DFT results

crystal, space group, theory, remark, "E_mix (ref. LaAlSe2 and LaAlS2, both P21/m) [meV/atom]"
LaAlSeS, Pm, HSE06, doubtful: it includes the strain energy of another functional's geometry, 14.05